Formula, Symmetry, Theory, Result
CuGeO₃, "C2/m, #12", r2SCAN+rVV10, CB effective mass mn* within the layers 3.1 m0; electron density-of-states effective mass 7.9 m0; NC (300 K) 5.6e+20 per cm³; splitting between the lowest CB and the next like-spin CB 0.00 eV; hole effective mass mp* 4.9 m0; in-plane effective mass of holes 3.4 m0
CdPbI₄, "C2/m, #12", r2SCAN+rVV10, CB effective mass mn* within the layers 0.39 m0; electron density-of-states effective mass 0.50 m0; NC (300 K) 8.8e+18 per cm³; energy separation to the next conduction band 0.63 eV; hole effective mass mp* 0.94 m0; in-plane effective mass of holes 0.85 m0